K₂TaF₄Cl₂ (space group P4/mmm) by DFT-PBE => ρ_calc 3.042 g/cm3, mean nearest-neighbour distance 2.424 Å, lattice parameter along the a axis 4.385 Å, unit-cell edge length c 11.53 Å, mean bond length between the Ta site and its 6 nearest neighbours 2.099 Å
Sr₆N₂BiAs (space group Fm-3m), with the lattice vectors of Sr₆N₂BiSb by PET-OMAD-S (machine-learned potential) => bulk modulus B0 48 GPa
ordered GaP₀.₅Sb₀.₅ (space group R3m) by DFT-PBE => lattice parameter along the a axis 4.149 Å, unit-cell edge length c 40.70 Å, ρ_calc 4.797 g/cm3, mean nearest-neighbour distance 2.481 Å, d_min(Ga–first shell) 2.374 Å, longest Ga–neighbour distance in the first coordination sphere 2.693 Å
HfVN₂ (space group P-6m2) by PET-OMAD-S (machine-learned potential) => C44 112.7 GPa, Poisson's ratio from the Hill-averaged bulk and shear moduli 0.280, longitudinal wave speed cL in a polycrystal 6.536 km s⁻¹, vt (polycrystal) 3.613 km s⁻¹, Debye temperature from elastic constants 559.3 K